## VCr2N3 (space group R32, no. 155)
SevenNet-l3i5 (machine-learned potential) results
K_0: 368 GPa

## Ta2TiVC4 (space group P2/m, no. 10)
PET-OMAD-S (machine-learned potential) results
K_0: 282 GPa

## CdHg2SeTe2 (space group P3m1, no. 156)
DFT-PBEsol results
K_0: 44 GPa

## CoPtNi2 (space group C2/m, no. 12)
EAM (force field) results
K_0: 200 GPa

## AuSbSe2 (space group R3m, no. 160)
MACE-MPA-0 (machine-learned potential) results
K_0: 15 GPa

## WC (space group Fm-3m, no. 225), constrained to the TaC lattice
DFT-PBEsol results
K_0: 294 GPa
lab value: unstrained WC (WC type, P-6m2): bulk modulus = 384 GPa

## CdHgS2 (space group P-4m2)
PET-MAD-S 1.6 (machine-learned potential) results
K_0: 57 GPa

## ordered AlTe0.5Se0.5 (space group R3m, no. 160)
PBE+D3(BJ) results
K_0: 28 GPa

## Mg7Ti (space group Fm-3m, no. 225)
MACE-MPA-0 (machine-learned potential) results
K_0: 42 GPa

## Ta2ZrN3 (space group P-6m2, no. 187)
PET-OMat-S (machine-learned potential) results
K_0: 275 GPa

## ordered Sn0.5Ge0.5Te (space group P4/mmm, no. 123)
DFT-PBEsol results
K_0: 51 GPa

## W3CP2 (space group R32, no. 155)
DFT-r2SCAN results
K_0: 288 GPa

## wurtzite AlSb
PBE+D3 results
K_0: 53 GPa
lab value: AlSb (F-43m): bulk modulus = 59.2 GPa (298 K, adiabatic)

## B2 SiRu, constrained to the AlRu lattice
rev-vdW-DF2 results
K_0: 189 GPa

## quartz-type GeO2
rigid-ion Morse (force field) results
K_0: 9 GPa
lab value: bulk modulus = 26.5 GPa (quartz structure, isothermal, fitted pressure derivative 16.8, static compression)

## ScSn2NbO6 (space group Amm2, no. 38)
DFT-PBE results
K_0: 81 GPa

## Al4P3N (space group P-43m)
DFT-PBEsol results
K_0: 104 GPa

## ordered GeS1.75Se0.25 (space group R3m, no. 160)
MACE-MPA-0 (machine-learned potential) results
K_0: 60 GPa

## Ba2TiZrO6 (space group Fm-3m, no. 225)
MACE-MPA-0+D3(BJ) (machine-learned potential) results
K_0: 160 GPa

## AgCuIn4 (space group I422, no. 97)
PET-MAD-S 1.6 (machine-learned potential) results
K_0: 60 GPa

## SrTiO3 (space group R3m, no. 160)
rigid-ion Morse (force field) results
remark: doubtful: the cell is unstable against strain in DFT
K_0: 169 GPa
lab value: SrTiO3 (perovskite, cubic, Pm-3m): bulk modulus = 174.1 GPa (298 K, adiabatic, from single-crystal elastic constants, ultrasonic pulse)

## wurtzite AlN
DFT-PBE results
K_0: 194 GPa
lab value: bulk modulus = 202 GPa (wurtzite)

## Mg3Ag2S4 (space group P-43m)
PET-OMat-S (machine-learned potential) results
K_0: 50 GPa

## rocksalt GaAs (space group Fm-3m, no. 225)
GFN1-xTB (tight binding) results
K_0: 68 GPa
lab value: GaAs (F-43m): bulk modulus = 75.5 GPa (300 K, adiabatic)